Cl substituting for Co at the Σ3 (112)[1-10] symmetric tilt grain boundary in fluorite CoSi2, 0.96 solute atoms per nm² by PBEsol (remark: not checked against measurements) → lowest segregation energy relative to the same kind of site in bulk CoSi₂ (negative if bound) -0.61 eV